DFT results

We ran hybrid DFT (HSE06) on carbon dioxide (space group Cc, #9) (remark: doubtful: it includes the strain energy of another functional's geometry) and found that its formation energy is -0.88 eV per atom.
We ran SevenNet-l3i5 (machine-learned potential) on wurtzite cadmium(II) telluride ((11$\bar{2}$0) biaxial strain, ε$_{∥}$ = +3%, ε$_{⊥}$ = 0) and found that its lowest optical phonon at the zone centre (negative if imaginary) is 29.79 cm⁻¹.
When tantalum monophosphide (space group I4$_{1}$md, #109) (+0.8% (001) biaxial strain) is calculated with vdW-DF2, the lowest optical phonon at the zone centre (negative if imaginary) is 123.5 cm⁻¹.
We ran DFT (LDA) on Mg$_{2}$SbN (space group R$\bar{3}$m, #166) and found that its formation energy is -0.85 eV per atom.